First-principles data

Pb2ScVO6 (Amm2) | DFT (PBEsol) | mean atomic volume 13 Å^3/atom
SrCaTiSnO6 (I-4), -1.5% biaxial strain in (100), no Poisson relaxation | DFT (PBE) (remark: doubtful) | conduction-band effective mass 0.77 m_e